Computed values

Ga2Fe4Ba6Si3O21 (space group P2), element: O by r²SCAN, initial state alone -> mean initial-state E_B(O 1s) 528.33 eV, span of 1s core-level energies over all oxygen sites without final-state effects 3.77 eV